{"formula": "hafnium tritelluride", "sg": "#11", "xc": "r²SCAN+rVV10", "rms displacement along one axis at 298 K (Hf) [Å]": 0.086, "rms displacement along one axis at 298 K (Te) [Å]": 0.097}
{"formula": "Co(CH4N2S)2(SCN)2", "sg": "#2", "xc": "r²SCAN+rVV10", "rms displacement along one axis at 298 K (Co) [Å]": 0.134, "rms displacement along one axis at 298 K (C) [Å]": 0.135, "rms displacement along one axis at 298 K (N) [Å]": 0.160, "rms displacement along one axis at 298 K (H) [Å]": 0.220, "rms displacement along one axis at 298 K (S) [Å]": 0.152}
{"formula": "C10H8CdN2O2S2", "sg": "#14", "xc": "r²SCAN+rVV10", "rms displacement along one axis at 298 K (N) [Å]": 0.129, "rms displacement along one axis at 298 K (H) [Å]": 0.209, "rms displacement along one axis at 298 K (Cd) [Å]": 0.143, "rms displacement along one axis at 298 K (C) [Å]": 0.146, "rms displacement along one axis at 298 K (O) [Å]": 0.142, "rms displacement along one axis at 298 K (S) [Å]": 0.145}
{"formula": "ZnYCsSe3", "sg": "#63", "xc": "r²SCAN+rVV10", "rms displacement along one axis at 298 K (Cs) [Å]": 0.148, "rms displacement along one axis at 298 K (Y) [Å]": 0.101, "rms displacement along one axis at 298 K (Zn) [Å]": 0.116, "rms displacement along one axis at 298 K (Se) [Å]": 0.104}
{"formula": "Sr6AlIr2O12", "sg": "C2/m", "xc": "r²SCAN", "rms displacement along one axis at 298 K (Sr) [Å]": 0.077, "rms displacement along one axis at 298 K (Al) [Å]": 0.063, "rms displacement along one axis at 298 K (Ir) [Å]": 0.050, "rms displacement along one axis at 298 K (O) [Å]": 0.089}
{"formula": "platinum manganese", "sg": "#123", "xc": "r²SCAN", "rms displacement along one axis at 298 K (Mn) [Å]": 0.067, "rms displacement along one axis at 298 K (Pt) [Å]": 0.062}
{"formula": "Sn2Cd2As3P", "sg": "#5", "xc": "r²SCAN+rVV10", "rms displacement along one axis at 298 K (Cd) [Å]": 0.133, "rms displacement along one axis at 298 K (Sn) [Å]": 0.105, "rms displacement along one axis at 298 K (As) [Å]": 0.109, "rms displacement along one axis at 298 K (P) [Å]": 0.107}
{"formula": "hexalithium uranate", "sg": "#166", "xc": "r²SCAN", "rms displacement along one axis at 298 K (Li) [Å]": 0.112, "rms displacement along one axis at 298 K (U) [Å]": 0.064, "rms displacement along one axis at 298 K (O) [Å]": 0.089}
{"formula": "CaHg2", "sg": "P6/mmm", "xc": "r²SCAN", "rms displacement along one axis at 298 K (Ca) [Å]": 0.134, "rms displacement along one axis at 298 K (Hg) [Å]": 0.145}
{"formula": "WSnCu6S8", "sg": "#216", "xc": "r²SCAN", "rms displacement along one axis at 298 K (Cu) [Å]": 0.119, "rms displacement along one axis at 298 K (Sn) [Å]": 0.091, "rms displacement along one axis at 298 K (W) [Å]": 0.084, "rms displacement along one axis at 298 K (S) [Å]": 0.099}
{"formula": "Sc2GeTe4", "sg": "C2/m", "xc": "r²SCAN+rVV10", "rms displacement along one axis at 298 K (Sc) [Å]": 0.110, "rms displacement along one axis at 298 K (Ge) [Å]": 0.143, "rms displacement along one axis at 298 K (Te) [Å]": 0.102}
{"formula": "FeBi12O20", "sg": "#23", "xc": "r²SCAN+U", "rms displacement along one axis at 298 K (Bi) [Å]": 0.100, "rms displacement along one axis at 298 K (Fe) [Å]": 0.089, "rms displacement along one axis at 298 K (O) [Å]": 0.116}
{"formula": "TaBa2N3", "sg": "#15", "xc": "r²SCAN", "rms displacement along one axis at 298 K (Ba) [Å]": 0.099, "rms displacement along one axis at 298 K (Ta) [Å]": 0.072, "rms displacement along one axis at 298 K (N) [Å]": 0.110}
{"formula": "CaGa4O7", "sg": "C2/c", "xc": "r²SCAN", "rms displacement along one axis at 298 K (Ca) [Å]": 0.089, "rms displacement along one axis at 298 K (Ga) [Å]": 0.079, "rms displacement along one axis at 298 K (O) [Å]": 0.098}
{"formula": "Fe4Sr2Ba2O11", "sg": "#65", "xc": "r²SCAN+U", "rms displacement along one axis at 298 K (Ba) [Å]": 0.072, "rms displacement along one axis at 298 K (Sr) [Å]": 0.074, "rms displacement along one axis at 298 K (Fe) [Å]": 0.063, "rms displacement along one axis at 298 K (O) [Å]": 0.085}
{"formula": "VSc2Te4", "sg": "#8", "xc": "r²SCAN+rVV10", "rms displacement along one axis at 298 K (Sc) [Å]": 0.096, "rms displacement along one axis at 298 K (V) [Å]": 0.098, "rms displacement along one axis at 298 K (Te) [Å]": 0.093}